First-principles data

lanthanum lutetium silver oxide LaLuAg2O2 (No. 74) by HSE06 hybrid DFT -> enthalpy of formation -2.05 eV per atom
indium aluminum phosphide In6AlP7 (No. 119) by PET-MAD-S 1.6 (machine-learned potential) -> enthalpy of formation -0.42 eV per atom
Nb-In compound Nb3In (No. 223), +1% equibiaxial strain in (110) by PET-OMAD-S (machine-learned potential) -> strain energy 1.267 meV atom⁻¹, mean in-plane stress σ_∥ (positive = tensile) 1.082 GPa
ScSbSe (No. 129), ε_[001] = +1.5%, uniaxial by r2SCAN meta-GGA -> average Poisson strain -0.189 %
La2MgZnN (P4/mmm), at 3 GPa by HSE06 hybrid DFT -> computed band gap E_g 0.00 eV
Ti-Cu-Ag-Al compound Ti4CuAgAl6 (No. 12) by SCAN -> density of electronic states g(E) within roughly 0.4 eV on either side of the Fermi level 0.480 states/eV per atom
Zr-Au-Al compound ZrAuAl (No. 216), +2% biaxial strain in (001), no Poisson relaxation by EAM (force field) -> strain energy 8.398 meV atom⁻¹, mean in-plane stress σ_∥ (positive = tensile) 2.877 GPa
titanium nitride Ti6N (No. 162) by MS-PBEl -> volume 15.5 Å^3/atom
zinc platinum oxide Zn2PtO4 (No. 65) by DFT (PBEsol) (remark: doubtful) -> hole conductivity effective mass (directional harmonic mean) 1.016 m_e
magnesium cadmium sulfide MgCdS2 (No. 160) by DFT (PBEsol) -> volume 23.7 Å^3/atom
AuGeSb (No. 198) by HSE06 hybrid DFT -> computed band gap E_g 0.00 eV
magnesium cadmium selenide MgCdSe2 (No. 8), 1 GPa by r2SCAN meta-GGA -> wavenumber of the lowest-lying optical phonon at the Brillouin zone centre (negative if imaginary) 36.54 cm-1, mean clamped-ion dielectric constant 5.167, isotropically averaged refractive index n(λ → ∞) 2.273